Within r²SCAN+rVV10, a surface Ga atom (bonded to 4 O, and to O of the adsorbate; 1.9 Å below the adsorbate-free surface's top heavy atom) beside the adsorbed product of the step OH* + H2O2 → OOH* + H2O on hydroxylated β-Ga<sub>2</sub>O<sub>3</sub>(010) at a terminal OH coverage of 5.8 nm⁻² and a bridging OH coverage of 5.8 nm⁻² (areal coverage of 0.73 per square nanometer) (remark: the product may have lower forms) is found to have a shortest bond length Ga-O of 1.88 Å, a longest bond length Ga-O of 2.01 Å and a bond length Ga-O (to the adsorbate) of 1.88 Å.